formula; space group; case; theory; remark; result
MgGa₂GeO₆(010) slab; C2/c; 10.4 Å thin film; SevenNet-l3i5+D3(BJ) (machine-learned potential); -; surface formation energy 1.26 J m-2
LiInI4O12; -; titanium atom occupying an iodine lattice site (site 2 of 2) in a sheet, on 1 of 8 sublattice sites; HISS; doubtful; calculated widest band gap in the vicinity of the Fermi level 4.052 eV
In₂Ga₂STe₃; Cm; -; r2SCAN; -; density of states within about 0.4 eV of the Fermi energy 0.366 states/eV per atom
Sc₃Ti₅N₈; R3̄m; Ti_Sc⁰, pure-element reservoirs, 32-atom supercell; HSE06; doubtful: it includes the strain energy of another functional's geometry; ΔEf 0.69 eV
VTaCSe₂; -; Br_Se (next to 3 Ta) in a sheet, 25% Br-doped; WC; -; density of states within about 0.4 eV of the Fermi energy 0.375 states/eV per atom
PdAl2; Fm-3m; -; HSE06; doubtful: it includes the strain energy of another functional's geometry; formation energy per atom -0.72 eV atom⁻¹
LaPdSi; Fdd2; -; MACE-MPA-0 (machine-learned potential); -; volume 22.7 Å3/atom
AuAsTe; -; (010) slab, approximately 8 Å thick, indexed in the ordered unit cell, with P on the outermost As sites; HSE03; -; calculated VBM–CBM gap 0.00 eV
Cu₂CdSiTe₄; Fmm2; -; r2SCAN; -; calculated VBM–CBM gap 0.74 eV
Hf₃NiSi₃; C2/m; Fe_Ni, site fraction 1/6; r2SCAN+rVV10; -; density of states within about 0.4 eV of the Fermi energy 0.426 states/eV per atom
PtCu₄; I4/mmm; -; r2SCAN+SOC; -; density of states within about 0.2 eV of the Fermi energy 0.330 states/eV per atom
In3Te4; R-3m; Cl substituting for Te (3-fold site), 1 in 16; r2SCAN+rVV10; doubtful; substitution energy E_sub -1.16 eV
BaCaMg₄Bi₄; Cmmm; -; PBEsol; -; volume 30.3 Å3/atom
Sc4Pd2NiZn; R-3m; neutral Ni vacancy, 32-atom cell, from the pure elements; r2SCAN+rVV10; -; ΔEf 1.28 eV
Ti₆MoFe; Fmmm; -; EAM (force field); -; volume 16.5 Å3/atom
InGa3Se4; Cm; -; LDA; -; mh* (harmonic average over directions) 0.198 m0